formula & case & functional & isotropic ¹³C hyperfine coupling constant [MHz] & dipolar ¹³C hyperfine coupling constant T (A∥ = a_iso + 2T) [MHz] & Voronoi spin population of the atom [electrons] \\
\hline
4H-carborundum & Ni substitutional on Si (Ni(Si)), 4H polytype, charge -2, spin 1, on the hexagonal site of Si, about C3v symmetry, nucleus: C with 4 Si at 1.87 to 1.91 Å, 4.74 Å from the atom with the most spin, mean of 3 alike & PBEsol on HSE06 geometries & 0.99 & 0.28 & 0.003 \\